Calculated properties

Formula; Space group; Case; Functional; Remark; Result
InGaN2; P3m1; -; MACE-MPA-0 (machine-learned potential); -; atomic volume 13.8 Å^3/atom
KH3F4; R-3c; uniaxial [1-100] strain of +3%; PET-MAD-S 1.6 (machine-learned potential); doubtful: it relaxed to a cell whose proportions differ from the given one's by over 8%; "energy relative to the unstrained structure 1.235 meV atom⁻¹; σ_uniaxial (tensile > 0) 1.167 GPa"
ilmenite-type ZnSnO3; -; -; PBEsol+D3(BJ); -; E_f -1.75 eV/atom
InP3O9; Cc; -; DFT-r2SCAN; -; average electron effective mass 0.59 m0